Within PBEsol on r2SCAN+rVV10 geometries, SrTiO<sub>3</sub> (perovskite, 4 f.u.) with Y-for-Ti substitution (×1) and interstitial H (×1) (most stable configuration found, fully relaxed, P1 symmetry, pseudocubic a ≤ b ≤ c) (remark: not checked against measurements) is found to have a mean Born effective charge of H along a of 1.62 e, a mean Born effective charge of H along b of 0.27 e and a mean Born effective charge of H along c of 0.28 e.